Calculated properties

Crystal	Space group	System	Theory	Remark	Result
sulfur substituted on an Si site at the coincidence interface of tetragonal MoSi₂(110) with Si-terminated 3C-polytype SiC(111)	-	solute occupying an Si site 0.7 Å from the interface plane, one per 0.71 nm², surface cells matched 4:9, rotated by 0.1°, SiC strained -2% and -2.3%	r2SCAN	not checked against measurements; an idealized interface, with no sites tried inside the SiC; the solute relaxes over 1 Å off that site	energy of the segregated solute minus that of the solute on a substitutional site in bulk MoSi₂ -1.34 eV
molybdenite (molybdenum disulfide)	No. 194	C_S-Ti_Mo associate, polytype 2H, measured unit-cell dimensions, charge q = 0	r2SCAN	-	Bader charge on a single S atom at 2.3 Å from the defect centre -0.45 e; average Bader charge of 2 Mo atoms 2.4 Å from the defect center 1.33 e; average Bader charge of 2 S atoms 2.8 Å from the defect center -0.73 e; average Bader charge of 2 S atoms 3.3 Å from the defect center -0.65 e; Bader charge on a single Mo atom at 3.5 Å from the defect centre 1.27 e; average Bader charge of 2 S atoms 3.5 Å from the defect center -0.72 e
Co(tmeda)Cl2 adsorbed on Co/Si-terminated CoSi(100) precovered with 2.6 N(CH3)2 per nm²	-	1.56 nm² cell, tmeda: tetramethylethylenediamine	rev-vdW-DF2	an adsorbed state may be short-lived	r(Co–N) within the adsorbate 2.24 Å; max. Co-Cl bond length (adsorbate) 2.47 Å
BPSG dielectric containing three boron and two phosphorus atoms per 14 silicon atoms (represented by Si₂₈B₆P₄O₇₅)	-	reaction B-O + H2S → B-SH + H-O of one molecule with one B-O bond, transition state of attack on B bonded to 3 O at one representative 1.38 Å bond, leaving O bonded to 1 B and 1 P, 142° bond angle at that O	r²SCAN+rVV10	the glass is a bond-switching model	imaginary-mode wavenumber with the rest of the host held rigid 824 cm⁻¹; distance between the attacked B and the leaving O 1.67 Å; B(attacked)–S(molecule) distance 2.06 Å; interatomic distance between the reacting molecule's S and the migrating H 1.66 Å; distance d(O–H) between the leaving and transferred atoms 1.18 Å
(101) face of α-cristobalite (SiO₂) bearing 4.9 single silanols (≡Si–OH) per square nanometre	-	reaction O-SiH(NMe2)2* + tBuOH → O-SiH(NMe2)(OtBu)* + HNMe2 (co-reactant's ligand exchange; following O-H* + SiH(NMe2)3 → O-SiH(NMe2)2* + HNMe2; the grafted Si is bonded to one O of the surface), lateral cell size 1.63 nm²	RPBE//r²SCAN+rVV10	not checked against measurements	reactant adsorption energy (negative if bound) 0.04 eV; energy of the separated products relative to the separated reactants -0.35 eV; reaction energy from separated reactants to separated products at the most favorable site found -0.41 eV; energy change on going from infinitely separated reactants to surface-bound products, before any desorb -0.09 eV; desorption energy of the gas-phase product -0.26 eV
aqueous oxidation of the Si-H bond of Si-H at a corner of a ten-atom cage cut from silicon and capped with H, as on a (111) face (a cluster model of silicon) by ClO⁻	-	with 3 extra water molecules treated explicitly, 1 mol L⁻¹ etchant, oxidation via a multistep mechanism	ωB97M-V/C-PCM//B3LYP-D4	this method missed its lab check	Gibbs energy change ΔG for forming the prereaction complex from the separated reactants at 25 °C 34.0 kJ/mol; ΔG of TS1 for Si-O bond formation at 25 °C with respect to the separate reactants 55.6 kJ/mol; free energy ΔG of the reaction intermediate referenced to infinitely separated reactants (adduct, 25 °C) 41.1 kJ/mol; free-energy barrier height of TS2 vs. free reactants (H–O made, Si–H and O–Cl broken), 25 °C 93.2 kJ/mol; relative Gibbs energy of the post-reaction complex (25 °C, separated reactants as zero) -364.7 kJ/mol
boron arsenide	No. 216	pulled along [100] under a steady isostatic pressure of 4 GPa, otherwise free to deform, stress and strain zeroed after pressurization	r2SCAN	-	true tensile stress at 1% strain 2.77 GPa; true tensile stress at 2.5% strain 6.90 GPa; true tensile stress at 5% strain 13.8 GPa; true tensile stress at 7.5% strain 20.5 GPa; true tensile stress at 10% strain 26.9 GPa; true tensile stress at 12.5% strain 33.0 GPa
zinc-blende indium phosphide	No. 216	point defect Pt_In, charge +1, spin 1, about Cs symmetry, nucleus: Pt with 4 P at 2.32 to 2.36 Å, part of the defect and with the most spin	HSE06	the ground state is unsure	spin-up minus spin-down electron count in the atom's Voronoi cell 0.596 electrons; PAW-sphere s spin population of the atom -0.003 electrons; p-projected spin magnetization within the atom's PAW sphere 0.031 electrons; d-orbital spin population in the atom's PAW sphere 0.418 electrons
In-Ga-Zn oxide (amorphous, 1:3:6 metal atomic ratio)	-	Ga atom (with a share of the trapped electrons; neighbours O at 1.88, 1.90 and 1.94 Å; nearest metal Zn at 2.53 Å; 1.61 Å from the defect) at an O vacancy (charge 0; the missing O was bonded to 1 Ga and 3 Zn; nearest metals Ga at 1.6 Å, Zn at 1.6 Å, Zn at 2.1 Å, Zn at 2.4 Å and Ga at 3.4 Å)	r2SCAN	not checked against measurements; a learned potential made the glass; with the core hole its sign may differ	Ga 1s binding energy shift in the initial-state approximation, relative to the Ga mean in the pristine film 0.03 eV; ΔEB(Ga 1s, initial state) with respect to the same site in the defect-free cell -0.06 eV
ZrCp(NMe2)3 adsorbed on a free monolayer of WSe2	-	0.66 intact molecules per nm²	r²SCAN+rVV10	-	shortest nonbonded H···Se distance between adsorbate H and surface Se 2.91 Å; largest-magnitude change in Zr-C bond length on adsorption (signed) -0.053 Å; largest-magnitude change in Zr-N bond length on adsorption (signed) 0.024 Å
single Co adatom on a coherently strained Pd bilayer on a substrate of Mo(110)	-	-	transition-state theory on PBEsol with r²SCAN+rVV10's prefactor	not checked against measurements; probably depends on the cell's size; the added element's arrangement is assumed; the prefactor is assumed, and may be tenfold off	adatom-surface atom exchange rate per path at 25 °C 5300 s⁻¹; adatom-surface atom exchange rate per path at 100 °C 320000 s⁻¹; adatom-surface atom exchange rate per path at 250 °C 3.4e+07 s⁻¹; adatom-surface atom exchange rate per path at 400 °C 4.5e+08 s⁻¹
clean θ-TaN(0001) slab terminated in Ta	-	ordered monolayer of the carboxylic acid C11H5F17O2 (R-COOH → RCOO* + ½ H2, R = 1H,1H,2H,2H-perfluorodecyl), molecules packed at 3.84 per nm², 2 to a cell	BEEF-vdW on rev-vdW-DF2 geometries	this kind of calculation missed its lab check; such changes were mostly too negative; a carboxylate has bent over, and binds through its carbon too	work function shift ΔΦ on coating -0.44 eV
Be-Sn codoped zincblende GaN with 4.17% and 4.17% of the cations replaced, respectively	-	zero external stress, random alloy modelled by one Ga₄₄Be₂Sn₂N₄₈ SQS	r²SCAN+rVV10	not checked against measurements	relative energy (wurtzite phase = 0) 20.9 meV per formula unit
bare r-TiO₂(110) (r = rutile)	-	ligand transfer O* + Htfac → O-H* + tfac* (tfac = trifluoroacetylacetonate), which hands tfac to a top Ti atom (originally bonded to 5 O), A = 1.15 nm² per surface cell	RPBE//r²SCAN+rVV10	not checked against measurements; sensitive to the slab's thickness; the barrier may be largely the molecule's release from another site	E(TS) − E(adsorbed state) 0.24 eV; ETS − E_separated reactants 0.61 eV; activation barrier in the reverse direction 0.71 eV; max_(i<j) (Ej − Ei) along the reaction path 0.61 eV
SiH₃Cl(ads) → SiH₂Cl(ads) + H(ads) on Si-terminated NbSi₂(101̄2), N(CH₃)₂-precovered at 3.9 nm⁻²	-	lateral cell area: 1.53 nm²	RPBE//rev-vdW-DF2	the layer rearranges into a higher form than its reference, and a lower one may exist; any barrier to entering the layer is left out	ETS relative to the gas-phase reactant 0.92 eV
(Mg_Zn, V_O) defect pair at the 180° domain wall parallel to (213̄0) in hexagonal wurtzite ZnO	-	an IDB* broken by a kink at every 2.5 cells, which steps forward by shifting these kinks along, carrying one defect of charge 0 on every 89 Å² of wall, placed at (0.333, 0.667, 0) and (-0.333, 0.333, 0) in the cell of the non-polar parent	LDA on r²SCAN+rVV10 geometries	not checked against measurements	overall activation energy for the domain wall to cross the defect, easier direction 0.714 eV; maximum cumulative energy rise as the domain wall passes the defect, harder direction 0.714 eV; clean-wall barrier for an equal wall area 0.524 eV
CH₃CH₂I(ads) → C₂H₅(ads) + I(ads) on Ru(0001) with 1.3 nm⁻² of preadsorbed 2,4-dimethylpentadienyl	-	1.59 nm² cell, dmpd: 2,4-dimethylpentadienyl	harmonic transition-state theory on r²SCAN+rVV10//rev-vdW-DF2	the same calculation in rev-vdW-DF2 missed its lab check on clean surfaces' barriers; any barrier to entering the layer is left out; further bonds break past the saddle	base-10 logarithm of the reaction probability per incident gas molecule at 300 °C, if not blocked by the layer 0.0
MgZnO₂	No. 26	point defect Zr_Mg, ordered compound, μi set to the pure elements	rev-vdW-DF2 with HSE06 band edges	an unsure finite-size correction; not checked against measurements	energy of defect formation with the Fermi level at the gap centre -2.35 eV; preferred defect charge q with the electron chemical potential at mid-gap 2 e
monoclinic hafnium oxide	-	Si_Hf-W_Hf associate, spin state with total moment 1 μB for defect charge +3 and 0 μB for defect charge +2	HSE06	the same atoms are lower as another defect; from an extrapolated curve; such values missed their lab check	E_rel (q = +3, from the q = +2 geometry) 1.12 eV; HR factor, q = +3, starting at the q = +2 geometry 35
amorphous indium gallium oxide with an atomic In:Ga ratio of 3:1	-	In atom (bonded to 6 O at 2.12 to 2.52 Å), quenched structure 8, no defects	HSE06 on r²SCAN geometries	such values missed their lab check, which had only other elements; a learned potential made the glass	quadrupole coupling constant C_Q of ¹¹⁵In 269 MHz
N absorbed interstitially below the ferromagnetic Co(0001) surface	-	nitrogen overlayer of 10.5 atoms/nm² (5 per cell), most loosely bound atom at its most stable interstitial site within a depth of 2.15 Å, others left adsorbed	rev-vdW-DF2	metastable, as a structure with another adatom moved lies lower	N z-coordinate relative to the top atoms of the clean slab (positive towards vacuum) -0.82 Å; shortest N–Co distance 1.82 Å; distance between N and its nearest N neighbour in the adsorbed layer 2.74 Å; q_Bader(N) -1.06 e; net change in the slab magnetic moment -10.8 μ_B
diamond cubic silicon	-	Au_Si-Crᵢ associate, spin state with total moment 3 μB for defect charge 0 and 4 μB for defect charge -1	r2SCAN	one charge would lose its carrier to a band	mass-weighted displacement ΔQ between charge states 0 and -1 1.62 amu^½ Å; peak atomic displacement for the 0/-1 charge-state pair 0.08 Å
reaction Ti(N(CH3)2)3(Cp)* → Ti(CH3NCH2)(N(CH3)2)2(Cp)* + H* on N/Ti-terminated TiN(100)	-	-	harmonic transition-state theory on RPBE//rev-vdW-DF2	the barrier may be too low, as DFT didn't follow the whole path	300 °C reverse rate constant per site at unit coverages, log10(k/s⁻¹) 2.9; log10 of the probability of reaction per surface impingement from the gas at 300 °C -34.1
Te on Si's site near the interface of pseudomorphic Si0.75Ge0.25 on Si(001)	-	2.0 Å into the Si from interface 1, at a site bonded to 4 Si	HSE06	one site in one model	net spin magnetic moment in charge state +1 1 μ_B; nearest-neighbor distance of the Te atom, to Si, charge state +1 2.635 Å; atomic charge of Te in the intrinsic atomic orbital basis, charge state +1 0.30 e; peak single-atom spin from Hirshfeld population analysis, on Si, in the +1 charge state 0.10 μ_B